Computed values

formula; symmetry; case; method; strain energy per atom [meV atom⁻¹]; average in-plane normal stress (+ tensile, − compressive) [GPa]
GeSe2; I-42d; under biaxial strain of -1% in the (110) plane; r²SCAN; 0.684; -0.391